Simulation summary

* diamond cubic Si, Au–In defect pair (Au_Si–In_Si), charge 0, spin 1, about C3v symmetry, nucleus: Si with 4 Si at 2.35 to 2.36 Å, 5.72 Å from the atom with the most spin, mean of 3 alike: PBEsol on HSE06 geometries (remark: the ground state is unsure) local spin population from Voronoi analysis 0.020 electrons
* wurtzite GaN [P6_3mc], Sc–vacancy defect pair (Sc_Ga–Vac_Ga), most stable geometry for each charge state: DFT (r2SCAN) (remark: the spin is unsure; not checked against measurements) trap level E_t − E_v (0/1-) 0.87 eV, pressure coefficient of the (0/-1) charge transition level with respect to the valence band edge -4 meV/GPa, pressure coefficient of the depth of the (0/-1) charge transition level below the conduction band edge 39 meV/GPa
* YAG (Y3Al5O12) [Ia-3d], Rh incorporated on the Al sublattice, 16a site, CN = 6 (O), d_avg = 1.92 Å: hybrid DFT (HSE06) full width at half maximum of the emission band at room temperature for electron capture at charge +1 0.65 eV
* amorphous mixed oxide of indium, gallium and zinc in the atomic proportions 10:1:1, In atom (bonded to 6 O; 3.67 Å from the defect) at interstitial H (charge -1; as a hydroxyl; nearest metals In at 2.6 Å, In at 2.6 Å, In at 2.8 Å, In at 2.9 Å and Zn at 2.9 Å): DFT (r2SCAN) (remark: such values missed their lab check, which had only other elements; a learned potential made the glass; metals trap two of the electrons, and in HSE06 such forms are almost never as stable as charge +1; includes a lasting rearrangement of the glass; the sign means little, as η is near 1) QCC C_Q for In-115 -115 MHz, EFG asymmetry parameter η 0.96
* reaction Ir(hfac)(CO)2* → Ir(hfac)(CO)* + CO* on Ir(111) precovered with 5.6 NH per nm², 1.61 nm² cell, hfac: hexafluoroacetylacetonate: harmonic transition-state theory on optB88-vdW//rev-vdW-DF2 (remark: the same calculation in rev-vdW-DF2 missed its lab check on clean surfaces' barriers; the layer rearranges into a lower form than its reference; the layer has a lower arrangement that the search missed; the barrier may be too high, as the path starts above the reactants' lowest state; counts from the reactant's rearranged layer; the top may be too high, as its layer is in a higher form than the reactant's; the search may have missed a lower arrangement of the layer; may be too fast, as any rise to the separated fragments isn't counted) log10 of the forward rate coefficient in s⁻¹ at 200 °C 4.6, log10 of the forward rate coefficient in s⁻¹ at 300 °C 6.1, log10 of the forward rate coefficient in s⁻¹ at 400 °C 7.2
* the gas-phase protolysis SiF(OCH3)3 + HF → SiF2(OCH3)2 + CH3OH: transition-state theory with Eckart tunneling on CCSD(T)//ωB97X-D3(BJ) (remark: the same calculation in ωB97M-V missed its lab check on rates) common logarithm of the high-pressure limiting rate coefficient in cm³ molecule⁻¹ s⁻¹ at 100 °C -22.3, common logarithm of the high-pressure limiting rate coefficient in cm³ molecule⁻¹ s⁻¹ at 200 °C -20.4, common logarithm of the high-pressure limiting rate coefficient in cm³ molecule⁻¹ s⁻¹ at 300 °C -19.1, common logarithm of the high-pressure limiting rate coefficient in cm³ molecule⁻¹ s⁻¹ at 400 °C -18.2
* O/Ag(111) with 20.8 O atoms nm⁻² adsorbed on the originally clean surface, periodic surface cell, 0.86 nm² in area: r2SCAN+rVV10 (remark: a rebuilt layer, which a real surface needn't reach; the slab may be too thin) mean net Bader charge before modification, lifted surface Ag atoms bonded to 2 added O atoms 0.00 e, mean Bader charge after the modification, lifted surface Ag bonded to 2 O of the added atoms 0.51 e, mean length before the modification step of the back bonds to silver that remain intact, at a lifted surface silver atom bonded to 2 of the added oxygen atoms 2.881 Å, avg. d(Ag–Ag) of intact backbonds after modification (lifted surface Ag bound to 2 added O) 3.076 Å
* interstitial H near the interface of Al2SiO5 on GaN(0001), 1.8 Å into the GaN from interface 1, the Ga face, (0001), of GaN against Al2SiO5, bonded to 1 N at charge +1, bonded to 1 Ga at charge -1: hybrid DFT (HSE06) (remark: one site in one model; the H stays a proton, with its electrons on the stack's own atoms; its depth differs with its charge; this method missed its lab check) Hubbard U of the defect level, U_eff, with q = 0 as the middle charge state -1.24 eV
* the gas-phase abstraction Ga(C2H5)3 + Br → Ga(CH3CH)(C2H5)2 + HBr: ωB97X-D3(BJ) activation entropy ΔS‡ at 298 K and 1 bar for the doublet pathway from isolated reactants -93.4 J/(mol K), ZPE(TS) − ΣZPE(isolated reactants) for the doublet path -15.7 kJ mol⁻¹
* B3 AlP, Zn interstitial defect, in the q = +2 charge state: PBEsol (partly with r2SCAN force constants) + T-matrix (remark: not checked against measurements; the defect's scattering is probably a little low; a charged defect's resonance can depend on the cell's size) lowest-lying phonon scattering resonance frequency, phase-shift derived, sharp or broad 5.3 THz
* amorphous HfO2 surface at a coverage of 6.7 OH per nm², O atom (in C6H17HfN2O; bonded to H and Hf; donating an H bond to O) of the adsorbed product of the step O-Hf(NEtMe)3* + H2O → O-Hf(NEtMe)2(OH)* + HNEtMe (earlier: Hf(NEtMe)4 binds at O-H and loses NEtMe as HNEtMe), adsorbed at a surface density of 0.84 × 10¹⁴ per cm²: PBEsol ΔSCF on r2SCAN+rVV10 geometries (remark: not checked against measurements; one small patch, and a learned potential made the glass; the product may have lower forms) XPS chemical shift of O 1s vs. O bonded to 2 H in H2O(g) -4.67 eV
* α-cristobalite SiO2(101) slab bearing 4.9 single silanols (≡Si-OH) per square nanometer of surface, band of the rock of CH3 bonded to C (mixed with the C-C stretch of CH3 bonded to C; the 4th highest in wavenumber of 5 such; 2 modes per cell) at the reacting site after the step O-HfCl3* + tBuOH → O-HfCl2(OtBu)* + HCl (earlier: HfCl4 binds at O-H and loses Cl as HCl), computational cell 1.6 nm² in area: DFT (PBEsol) (remark: such values missed their lab check in r2SCAN+rVV10; the product may have lower forms) intensity-weighted ⟨ν̃_harm⟩ 889 1/cm
* F-terminated m-HfO2(-111) (18.3 F nm⁻²), reaction HfBr* + F* + HBr(g) → HfBr2* + HF(g) at a top Hf atom (originally bonded to 6 F; already out on the surface, 6.3 Å from its lattice site), rebuilt surface geometry, in-plane cell area 1.31 nm²: ωB97M-V//r2SCAN+rVV10 (remark: not checked against measurements; the surface has many rebuilt forms, and lower ones may exist; the surface is metastable, as it has a lower form) reaction energy of the ligand uptake step 0.25 eV
* bare MgO(100) surface, ordered monolayer of the sulfonic acid C6H6O3S (R-SO3H → RSO3* + H*, R = phenyl, H* on a surface anion), molecules packed at 3.25 per nm², 2 to a cell: optB88-vdW on rev-vdW-DF2 geometries (remark: this kind of calculation missed its lab check; such changes were mostly too negative) work function shift relative to the uncoated surface, from the vacuum potential step in the absence of band bending -0.53 eV
* MoP [P-6m2], Pt incorporated on the Mo sublattice, element-rich limits at μ_i = μ_i(pure element) or where a vacancy formation energy reaches zero, other compounds neglected: RPBE on r2SCAN geometries (remark: not checked against measurements) solution energy of Pt under Mo-rich conditions, relative to bulk Pt 2.01 eV, solution energy of Pt under P-rich conditions, relative to bulk Pt 0.76 eV
* atomic N adsorbed on fluorinated monoclinic ZrO2(001), with 7.5 bridging F per nm², coverage 0.93 per nm²: r2SCAN+rVV10 (remark: a bond of the surface opens) shortest N_ads–Zr_surf bond distance 2.03 Å, shortest N_ads–O_surf bond distance 1.27 Å
* amorphous mixed oxide of indium, gallium and zinc in the atomic proportions 5:1:3, O atom (bonded to 2 In and 2 Zn; 3.07 Å from the defect) at an O vacancy with one H 3.7 Å away (charge +1; as H on metal; the missing O was bonded to 3 In and 1 Zn; the metals nearest to the vacant site are Zn at 1.6 Å, In at 2.1 Å, In at 2.6 Å, Zn at 3.0 Å and In at 3.0 Å): DFT (r2SCAN) (remark: such values missed their lab check; a learned potential made the glass) C_Q(¹⁷O) -2.57 MHz, EFG asymmetry parameter η 0.42
* bare TiN(100) surface, band of the symmetric C-H stretch of CH3 bonded to Si (3 modes per cell) at the reacting site after the step SiMe3Cl → SiMe3* + Cl*, computational cell 1.2 nm² in area: rev-vdW-DF2 (remark: not checked against measurements; the product may have lower forms) IR band intensity per simulation cell (electric field along the surface normal) 0.3 km/mol
* corundum (Al2O3), La–Zn defect pair (La_Al–Zn_Al), charge 0, spin 1/2, about C1 symmetry, nucleus: La with 10 O at 2.14 to 3.00 Å, part of the defect, 4.12 Å from the atom with the most spin: hybrid DFT (HSE06) (remark: the isotropic part lacks core polarization) isotropic hyperfine constant a_iso of ¹³⁹La 54.6 MHz, ¹³⁹La dipolar hyperfine term A_dip (A∥ = A_iso + 2A_dip) 41.9 MHz
* a-Si3N4 surface model with 4.3 NH2 sites and 4.3 NH sites per nm², etch step (*N)2Si(OH)2 + H2O(g) → (*N)Si(OH)3 + *NH (H2O breaking the Si-N back bond, with a neighbouring group of the surface as the proton's relay; once the site has reacted with 1 H2O), attack on the 1.74 Å bond of the Si with pre-reaction bonds to O (1.65, 1.66 Å) and N (1.74, 1.74 Å), in a cell of 1.16 nm²: transition-state theory on rev-vdW-DF2//r2SCAN+rVV10 (remark: r2SCAN+rVV10 missed its lab check on barriers; its edge-sharing tetrahedra may be unusually reactive; one patch of a glass that a learned potential made; one site of one small amorphous model; the surface is metastable, as it has a lower form) log₁₀ of the barrier-crossing rate (s⁻¹ per free site) from the gas phase at 25 °C and 1 Torr -9.0, log₁₀ of the barrier-crossing rate (s⁻¹ per free site) from the gas phase at 250 °C and 1 Torr -3.9, log₁₀ of the barrier-crossing rate (s⁻¹ per free site) from the gas phase at 600 °C and 1 Torr -1.1, log10 of the rate constant in s⁻¹ for passage from the adsorbed state through the TS at 25 °C -8.9, log10 of the rate constant in s⁻¹ for passage from the adsorbed state through the TS at 250 °C 0.8, log10 of the rate constant in s⁻¹ for passage from the adsorbed state through the TS at 600 °C 6.1
* aqueous cleavage of the Si-O bond of Si(OH)3-OPO(OH)2 (a cluster model of phosphosilicate glass) by F⁻ with NH4⁺, associative mechanism, 3 additional explicit waters, preformed etchant complex at 1 mol/L: PBE0-D3(BJ)/SMD//B3LYP-D4 (remark: this method missed its lab check) Gibbs energy of activation at 25 °C taken as the largest increase from the reactants or any preceding minimum 41.3 kJ mol⁻¹, common logarithm of the transition-state theory (TST) rate per bond per second with 1 molar pre-associated etchant at 25 °C 5.5
* Cl/Ta(110) with 1.1 Cl atoms nm⁻² adsorbed on the originally clean surface, removal of one surface atom as Ta(g), periodic surface cell, 0.92 nm² in area: r2SCAN+rVV10 (remark: not checked against measurements; an upper bound; r2SCAN+rVV10's magnetism here may be an artefact) energy cost of removal at the easiest site found, with any ligands abstracted from the surface 9.62 eV
* HfN [Fm-3m], substrate-free layer, 0.64 nm thick, parallel to the (110) plane, 4-atomic-layer film with current flowing along [1-10] at 300 K: DFT (r2SCAN) (remark: not checked against measurements; magnetic here, unlike the bulk, perhaps spuriously; functionals differ widely on its moments) conductance per unit width in the ballistic limit (Fermi energy shifted by -0.2 eV) 5.65 G₀/nm, conductance per unit width in the ballistic limit (Fermi energy shifted by -0.1 eV) 5.86 G₀/nm, conductance per unit width in the ballistic limit (Fermi energy shifted by +0.1 eV) 6.48 G₀/nm, conductance per unit width in the ballistic limit (Fermi energy shifted by +0.2 eV) 6.53 G₀/nm
* second transition state in the aqueous cleavage of the Si-O bond of Si-OH at a bridgehead of the cage Si(OSiH2O)3SiH (a cluster model of SiO2) by acid hydrolysis with H3O⁺, 3 further explicit waters, etchant at 1 mol/L, associative path; at this point: Si-O breaks and H transfer: B3LYP-D4/C-PCM internuclear distance of the scissile Si–O bond to the leaving group 2.018 Å, magnitude of the imaginary vibrational frequency 443 1/cm
* rhombohedral LaAlO3, Ar interstitial defect, lowest-energy state along the hop path: hybrid DFT (HSE06) (remark: rough, as the host's stress is far from linear; a rival form or path lies close; not checked against measurements) relaxation volume of the defect with charge 0 28.3 Å³
* N on O's site near the interface of amorphous Al2O3 on amorphous InGaZnO4, 2.5 Å into the amorphous InGaZnO4 from interface 1: TASK (remark: one site in one model; a metastable level in HSE06; includes a wider rearrangement of the stack; the same calculation in HSE06 missed its lab check) trap energy E_T − E_V for the +5/+4 transition, with respect to the a-InGaZnO4 valence band 1.37 eV
* (10-10) face of AlN with all outermost Al singly NH2-terminated and all outermost N singly H-terminated, reaction N-H* + Si2Cl6 → N-Si(SiCl3)Cl2* + HCl (first ligand exchange; SiCl3 = trichlorosilyl), simulation box cross-sectional area: 0.93 nm2: r2SCAN+rVV10 zero-point vibrational energy (ZPVE) correction to the adsorption energy prior to reaction 0.07 eV, ZPE contribution to ΔE_rxn (separated products relative to separated reactants) -0.12 eV
* IrO2 [P42/mnm], S trapped at a vacancy of Ir, S next to 3 O, including the vacancy's formation, S taken from H2S with release of H2, removed Ir referred to the pure element: DFT (r2SCAN) (remark: not checked against measurements) solution energy without ZPE correction 3.18 eV, zero-point-corrected energy of solution ΔE_sol 3.12 eV
* amorphous Ga-Zn-O with Ga:Zn = 2:1, Zn atom (with a share of the trapped electrons; neighbours O at 1.94, 1.96 and 2.25 Å; nearest metal Zn at 2.42 Å; 1.64 Å from the defect) at an O vacancy (charge 0; the missing O was bonded to 2 Ga and 2 Zn; nearest metals Zn at 1.6 Å, Zn at 1.6 Å, Ga at 1.9 Å, Ga at 2.5 Å and Ga at 3.5 Å): r2SCAN ΔSCF (remark: not checked against measurements; a learned potential made the glass) XPS chemical shift ΔE_b of the Zn 2p level relative to its mean in the defect-free film 0.29 eV
* one H atom on free-standing graphene with a V2 defect: RPBE-D3(0) on r2SCAN+rVV10 geometries (remark: r2SCAN+rVV10 missed the one such barrier measured; a trap on the path costs more to leave; only between two bound sites, not for getting free; leaving the opening costs more; partly strain, at r2SCAN+rVV10's lattice constant) energy barrier for passing through the sheet from the landing site 0.21 eV
* individual Rh adatom at the Zn(0001) B-step with triangular microfacets: DFT (PBEsol) (remark: the same calculation in r2SCAN+rVV10 missed its lab check on barriers; probably depends on the cell's size) terrace migration energy for hopping, upper terrace 0.941 eV
* Ta2C [P-3m1], Ga incorporated on the Ta sublattice, element-rich limits at μ_i = μ_i(pure element) or where a vacancy formation energy reaches zero, other compounds neglected: PBEsol on r2SCAN geometries (remark: not checked against measurements) solution energy of Ga under Ta-rich conditions, relative to bulk Ga 2.72 eV, solution energy of Ga under C-rich conditions, relative to bulk Ga 1.72 eV